Computed values

Calculations on an isolated Rh adatom on 1 ML pseudomorphic Ru/Rh(111) with PBEsol (remark: the added element's arrangement is assumed) yield a shortest adatom–Ru bond length at the global-minimum site of 2.41 angstrom, an adatom z coordinate at its ground-state site, with the clean surface's topmost atom at z = 0 of 1.75 angstrom, a QTAIM (Bader) charge at the minimum-energy site of -0.13 e, a size of the adatom's Hirshfeld spin moment at its lowest-energy binding site of 0.00 μB and an energy of the hcp hollow relative to the fcc hollow of -0.239 eV.
Calculations on a two-atom system of uncharged F and Bi in free space (lowest electronic state found, relative to the separate atoms) with scalar-relativistic CCSD(T) (remark: not checked against measurements; lacks spin-orbit coupling, which matters here) yield a pair interaction energy at an interatomic distance of 0.9 Å of 149.9 eV, a pair interaction energy at an interatomic distance of 1 Å of 94.27 eV, a pair interaction energy at an interatomic distance of 1.1 Å of 57.29 eV, a pair interaction energy at an interatomic distance of 1.2 Å of 33.55 eV, a pair interaction energy at an interatomic distance of 1.3 Å of 18.57 eV and a pair interaction energy at an interatomic distance of 1.4 Å of 9.226 eV.
With CCSD(T)//PBE0-D3(BJ), we obtain for the gas-phase reaction Ru(EtCp)Me(CO)2 + NH3 → RuMe(NH2)(CO)2 + EtCpH (remark: not checked against measurements) an enthalpy of reaction at 298 K of 223.6 kJ/mol.
With RPBE-D3//r2SCAN+rVV10, we obtain for SiCl4 adsorbed on Ge(100)-(2×1), with one OH and one H on each dimer, and every OH on the same side of the row (coverage 0.78 per nm², intact) (remark: not checked against measurements; at best metastable, as a reacted form is lower in r2SCAN+rVV10) an adsorption energy (negative if bound) of -0.21 eV.
Calculations on the gas-phase dissociative ionization e⁻ + HfCl4(OMe2) → HfCl3(OMe2)⁺ + Cl + 2 e⁻ with ωB97M-V//ωB97X-D3(BJ) (remark: not checked against measurements) yield an E_th (thermochemical, 0 K) of 10.70 eV.
With r2SCAN-D4//ωB97X-D3(BJ), we obtain for the gas-phase dissociative ionization e⁻ + ZnEt(NH2) → ZnEt⁺ + NH2 + 2 e⁻ (remark: not checked against measurements) an E_th (thermochemical, 0 K) of 10.48 eV.
Calculations on a Zn atom (bonded to 4 O; 2.88 Å from the defect) at interstitial H (charge -1; as H on metal; nearest metals Ga at 1.6 Å, Ga at 2.5 Å, Zn at 2.8 Å, Zn at 2.9 Å and Zn at 3.4 Å) in a-In–Ga–Zn–O with cation ratio In:Ga:Zn = 1:3:2 with r2SCAN (remark: such values missed their lab check; a learned potential made the glass; usually not the lowest form at this charge; includes a lasting rearrangement of the glass) yield a ⁶⁷Zn quadrupole coupling C_Q (eQV_zz/h) of 27.4 MHz and an asymmetry parameter of the nuclear quadrupole interaction of 0.31.
With transition-state theory on ωB97M-V//r2SCAN+rVV10, we obtain for tricarbonyl(trimethylenemethane)ruthenium adsorbed on a full inhibitor layer of CF3COOH (bound by CF3COOH + OH* → C2O2F3* + H2O; 3.4 per nm²), less one molecule per cell, on a-SiO2 with an OH site density of 4.1 sites/nm² (1.45 nm² cell) (remark: not checked against measurements; one patch of a glass that a learned potential made; the slab has a lower form; with estimated vibrations) an Arrhenius activation energy for molecular desorption (250 °C) of 0.56 eV, a 150 °C rate constant for desorption as the intact molecule, as log10(k/s⁻¹) of 10.8, a 250 °C rate constant for desorption as the intact molecule, as log10(k/s⁻¹) of 12.2 and a 350 °C rate constant for desorption as the intact molecule, as log10(k/s⁻¹) of 13.0.
Calculations on an O atom (bonded to 1 In and 2 Ga; 3.22 Å from the defect) at an O vacancy holding one H (charge -1; as H on metal; the missing O was bonded to 3 In and 1 Ga; nearest metals Ga at 1.6 Å, In at 2.3 Å, In at 2.6 Å, In at 3.0 Å and In at 3.6 Å) in a-In-Ga-O (cation ratio In:Ga = 3:1) with r2SCAN (remark: such values missed their lab check; a learned potential made the glass; it may ionize in a larger cell; metals trap two of the electrons, and in HSE06 such forms are almost never as stable as charge +1) yield a C_Q(¹⁷O) of 5.81 MHz and an asymmetry parameter of the nuclear quadrupole interaction of 0.29.
Calculations on the reaction Si3H8(g) → SiH(SiH3)2* + H* (dissociative adsorption) at neighbouring atoms of two dimers in one row (bare Ge and bare Ge) on clean Si(001) 2×1 (2.36 nm² cell) with transition-state theory on r2SCAN+rVV10 (remark: this method missed its lab check on barriers; a state with two lone dangling bonds may have a lower, spin-polarized form) yield a log10 of the gas-surface reaction rate in s⁻¹ per free site at a reactant gas pressure of 1 Torr and 400 °C of 1.7, a log10 of the gas-surface reaction rate in s⁻¹ per free site at a reactant gas pressure of 1 Torr and 600 °C of 1.4, a log10 of the gas-surface reaction rate in s⁻¹ per free site at a reactant gas pressure of 1 Torr and 800 °C of 1.4, a log10 of the gas-surface reaction rate in s⁻¹ per free site at a reactant gas pressure of 1 Torr and 1000 °C of 1.3, a log10 of the rate constant in s⁻¹ from the adsorbed state at 400 °C of 8.7 and a log10 of the rate constant in s⁻¹ from the adsorbed state at 600 °C of 9.5.
Calculations on the reaction Ir(acac)(CO)2* → Ir(acac)(CO)* + CO* on Ir(111) precovered with 7.4 Si per nm² (1.61 nm² cell, acac: acetylacetonate) with optB88-vdW//rev-vdW-DF2 (remark: the same calculation in rev-vdW-DF2 missed its lab check on clean surfaces' barriers; only an estimate, as no saddle converged) yield an E_a from the adsorbed reactant of 0.51 eV, a transition-state energy referenced to the vapour-phase reactant of -1.53 eV and a transition-state energy relative to that on the clean surface, both referenced to the gas phase of 1.02 eV.
Calculations on isolated Au atom on substrate-free 1H-MoSe2 single layer with a through-thickness Se divacancy, one Se atom missing from each face at the same lateral site (where it lands, in a periodic sheet of 79 atoms) with r2SCAN+rVV10 yield an absolute HOMO level on the vacuum scale, atom side of -4.79 eV and a LUMO level, with the atom-side vacuum level as zero of -4.18 eV.
Calculations on an O atom (bonded to 2 Ga and 1 Zn; 3.70 Å from the defect) at interstitial H (charge -1; as a hydroxyl; nearest metals Ga at 2.2 Å, In at 2.5 Å, Zn at 2.6 Å, Ga at 2.7 Å and Ga at 2.8 Å) in amorphous InGaZnO4 generated with a cooling rate of 3 K/ps with LAK on r2SCAN geometries (remark: such values missed their lab check; a learned potential made the glass; it may ionize in a larger cell; metals trap two of the electrons, and in HSE06 such forms are almost never as stable as charge +1; includes a lasting rearrangement of the glass) yield a C_Q(¹⁷O) of 4.36 MHz.
With r2SCAN, we obtain for amorphous indium gallium oxide (1:1 In:Ga) with one O replaced by Cl (at an O site originally bonded to Ga at 1.83 Å, In at 2.11 Å, In at 2.16 Å) (remark: a learned potential made the glass; not checked against measurements; one site in one model) a reaction energy for filling the oxygen vacancy with ½Cl2 (charge state 0 → +1, Fermi level at the CBM, negative if favorable) of -2.38 eV and a reaction energy for filling the oxygen vacancy with ½Cl2 (charge state +2 → +1, Fermi level at the CBM, negative if favorable) of -2.81 eV.
With ωB97X-D3(BJ), we obtain for gaseous Si(iPr)Cl3 (name: trichloro(isopropyl)silane) a q_Hirshfeld(Si) of 0.35 e, an iPr group charge (Hirshfeld) of -0.02 e and a Hirshfeld atomic charge of each Cl of -0.11 e.
Calculations on the reaction O-H* + HfCp(OMe)3 → O-Hf(OMe)3* + CpH (HfCp(OMe)3 = (cyclopentadienyl)trimethoxohafnium) on a-TiO2 with an OH site density of 4.1 sites/nm² (1.46 nm² cell, gas at 10 Pa) with transition-state theory on ωB97M-V//r2SCAN+rVV10 (remark: r2SCAN+rVV10 missed its lab check on sticking probabilities; a higher saddle may lie on the way; one patch of a glass that a learned potential made; with estimated vibrations) yield a log10 of the net rate per site in s⁻¹ at 150 °C, ignoring competing reactions of -1.5, a log10 of the net rate per site in s⁻¹ at 250 °C, ignoring competing reactions of 1.2, a log10 of the net rate per site in s⁻¹ at 350 °C, ignoring competing reactions of 1.6 and a log10 of the net rate per site in s⁻¹ at 450 °C, ignoring competing reactions of 0.4.